Calculated properties

Crystal & Symmetry & Theory & Remark & Result & expt. \\
\hline
CdHgSSe & P3m1 & PBE+D3(BJ) & doubtful & elastic stiffness c44 10.50 GPa; Poisson's ratio ν$_H$ in the Hill approximation 0.390; polycrystalline longitudinal sound velocity 3.277 km s⁻¹; transverse wave speed c$_T$ in a polycrystalline solid 1.391 km s⁻¹; Debye temperature Θ$_D$ from the average sound velocity 155.4 K & - \\
rhombohedral LaGaB$_2$O$_6$ & R3, #146 & MACE-MPA-0+D3(BJ) (machine-learned potential) & - & elastic stiffness c44 14.65 GPa; Poisson's ratio ν$_H$ in the Hill approximation 0.364; polycrystalline longitudinal sound velocity 5.579 km s⁻¹; transverse wave speed c$_T$ in a polycrystalline solid 2.576 km s⁻¹; Debye temperature Θ$_D$ from the average sound velocity 379.7 K & - \\
rhombohedral Nb$_3$CN$_2$ & R32, #155 & MACE-MPA-0 (machine-learned potential) & - & elastic stiffness c44 74.91 GPa & - \\
CdAl2Se4 & Fd-3m & DFT (PBE) & - & elastic stiffness c44 42.23 GPa; Poisson's ratio ν$_H$ in the Hill approximation 0.319; polycrystalline longitudinal sound velocity 4.489 km s⁻¹; transverse wave speed c$_T$ in a polycrystalline solid 2.313 km s⁻¹; Debye temperature Θ$_D$ from the average sound velocity 269.0 K & - \\
tetragonal Li$_4$SrSe$_2$I$_2$ & P4/mmm, #123 & PET-OMat-S (machine-learned potential) & - & elastic stiffness c44 7.77 GPa; Poisson's ratio ν$_H$ in the Hill approximation 0.284; polycrystalline longitudinal sound velocity 3.293 km s⁻¹; transverse wave speed c$_T$ in a polycrystalline solid 1.810 km s⁻¹; Debye temperature Θ$_D$ from the average sound velocity 196.2 K & - \\
tetragonal zirconium silicon telluride (ZrSiTe) & P4/nmm, #129 & DFT (LDA) & doubtful & elastic stiffness c44 81.50 GPa; Poisson's ratio ν$_H$ in the Hill approximation 0.217; polycrystalline longitudinal sound velocity 5.170 km s⁻¹; transverse wave speed c$_T$ in a polycrystalline solid 3.109 km s⁻¹; Debye temperature Θ$_D$ from the average sound velocity 377.0 K & - \\
tetragonal Sn$_5$STe$_4$ & I4/mmm, #139 & PET-OMAD-S (machine-learned potential) & - & elastic stiffness c44 8.54 GPa & - \\
rhombohedral Nb$_3$V$_3$As$_2$ & R32, #155 & SevenNet-l3i5 (machine-learned potential) & - & elastic stiffness c44 94.67 GPa; Poisson's ratio ν$_H$ in the Hill approximation 0.330; polycrystalline longitudinal sound velocity 6.399 km s⁻¹; transverse wave speed c$_T$ in a polycrystalline solid 3.225 km s⁻¹; Debye temperature Θ$_D$ from the average sound velocity 432.5 K & - \\
trigonal Mo$_2$Fe$_2$NiSi$_4$ & P3m1, #156 & MACE-MPA-0 (machine-learned potential) & - & elastic stiffness c44 37.86 GPa & - \\
rhombohedral SrNb$_3$O$_6$ & R3m, #160 & MACE-MPA-0 (machine-learned potential) & - & elastic stiffness c44 8.12 GPa & - \\
tetragonal Cs$_2$BaSnI$_6$ & P4/m, #83 & PET-OMat-S (machine-learned potential) & - & elastic stiffness c44 3.63 GPa & - \\
trigonal calcium nitride fluoride (Ca$_2$NF) & P-3m1, #164 & PET-MAD-S 1.6+D3(BJ) (machine-learned potential) & - & elastic stiffness c44 15.97 GPa; Poisson's ratio ν$_H$ in the Hill approximation 0.301; polycrystalline longitudinal sound velocity 6.221 km s⁻¹; transverse wave speed c$_T$ in a polycrystalline solid 3.317 km s⁻¹; Debye temperature Θ$_D$ from the average sound velocity 444.3 K & - \\
trigonal MgZn$_2$S$_3$ & P3m1, #156 & MACE-MPA-0 (machine-learned potential) & - & elastic stiffness c44 20.72 GPa & - \\
Ru3Co6Cu5 & P3m1 & PET-OMat-S (machine-learned potential) & - & elastic stiffness c44 65.30 GPa & - \\
tetragonal MnCoPd$_3$Ni$_3$ & P-4m2, #115 & SevenNet-l3i5 (machine-learned potential) & - & elastic stiffness c44 88.83 GPa; Poisson's ratio ν$_H$ in the Hill approximation 0.336; polycrystalline longitudinal sound velocity 5.213 km s⁻¹; transverse wave speed c$_T$ in a polycrystalline solid 2.592 km s⁻¹; Debye temperature Θ$_D$ from the average sound velocity 368.9 K & - \\
rock-salt indium phosphide & - & DFT (r2SCAN) & - & elastic stiffness c44 33.73 GPa; Poisson's ratio ν$_H$ in the Hill approximation 0.291; polycrystalline longitudinal sound velocity 4.890 km s⁻¹; transverse wave speed c$_T$ in a polycrystalline solid 2.655 km s⁻¹; Debye temperature Θ$_D$ from the average sound velocity 320.9 K & InP (F-43m): Poisson's ratio 0.36; InP (zincblende, F-43m): longitudinal speed of sound 5.13 km/s (300 K), transverse speed of sound 3.1 km/s (300 K), Debye temperature 321 K (300 K) \\